First-principles data

r2SCAN+SOC gives holes in rubidium hexafluoroplatinate(IV) in P-3m1 (remark: The holes are so heavy that they may hop rather than move in bands, which the calculation assumes) a Seebeck coefficient α for a doping density of 1e+18/cm³ at 900 K of 831 uV/K, a Seebeck coefficient α for a doping density of 1e+19/cm³ at 900 K of 633 uV/K, a Seebeck coefficient α for a doping density of 1e+20/cm³ at 900 K of 434 uV/K and a Seebeck coefficient α for a doping density of 1e+21/cm³ at 900 K of 230 uV/K.

r2SCAN+SOC gives electrons in SrAgScTe3 in P21/m (remark: The undoped crystal's own electrons and holes change the coefficient by 10 μV/K or more up to 10¹⁸ per cm³ at 600 K and up to 10¹⁹ at 900 K, and the second set's often at heavier doping and lower temperature too. Those values hang on the gap, and on giving electrons and holes the same relaxation time. r2SCAN usually makes a gap too narrow. HSE06 gives these bands a gap of 0.81 eV) a Seebeck coefficient α for a doping density of 1e+18/cm³ at 900 K of -50 uV/K, a Seebeck coefficient α for a doping density of 1e+19/cm³ at 900 K of -264 uV/K, a Seebeck coefficient α for a doping density of 1e+20/cm³ at 900 K of -194 uV/K and a Seebeck coefficient α for a doping density of 1e+21/cm³ at 900 K of -56 uV/K.

HSE06+SOC predicts that holes in SrCuSF in P4/nmm has a Seebeck coefficient α for a doping density of 1e+18/cm³ at 900 K of 743 uV/K, a Seebeck coefficient α for a doping density of 1e+19/cm³ at 900 K of 544 uV/K, a Seebeck coefficient α for a doping density of 1e+20/cm³ at 900 K of 346 uV/K and a Seebeck coefficient α for a doping density of 1e+21/cm³ at 900 K of 149 uV/K.

r2SCAN+SOC gives electrons in zinc tantalate in P42/mnm a Seebeck coefficient α for a doping density of 1e+18/cm³ at 900 K of -789 uV/K, a Seebeck coefficient α for a doping density of 1e+19/cm³ at 900 K of -590 uV/K, a Seebeck coefficient α for a doping density of 1e+20/cm³ at 900 K of -392 uV/K and a Seebeck coefficient α for a doping density of 1e+21/cm³ at 900 K of -193 uV/K.